First-principles data

Task: estimate the DFT-HSE06 result for rhombohedral ordered BaS0.5Se0.5 (R-3m, No. 166) (uniaxial [0001] strain of -1.6%).
Answer: mean strain normal to the load axis 0.499 %

Task: estimate the DFT-HSE06 result for rhombohedral Ga6InP5As2 (R3m, No. 160) (uniaxial [11-20] strain of -2.25%).
Answer: mean strain normal to the load axis 0.495 %